r²SCAN+rVV10 shifted to the HSE06 gap predicts that Cl3 Cs1 Rb1 Tl1 in No. 11 has a RI at 589 nm (along b) of 1.75, a refractive index at 589 nm for light polarized almost perpendicular to the bc plane of 1.77 and an index of refraction at 589 nm for light polarized 9° from the c-axis of 1.78. r²SCAN shifted to the HSE06 gap with spin–orbit coupling gives Au2 Ba1 O2 in No. 141 a n<sub>o</sub>(589 nm) of 2.67 and a refractive index at 589 nm for light polarized along c of 2.64. r²SCAN shifted to the HSE06 gap gives CsBa2IO6 in R-3 a n<sub>o</sub>(589 nm) of 1.84 and a refractive index at 589 nm for light polarized along c of 1.83. r²SCAN shifted to the HSE06 gap gives F4 O2 Rb2 Ru1 in No. 12 an index of refraction at 589 nm for light polarized 40° from the c-axis of 1.61, a RI at 589 nm (along b) of 1.63 and a real part of the refractive index at 589 nm with the electric field 41° off the a axis of 2.30.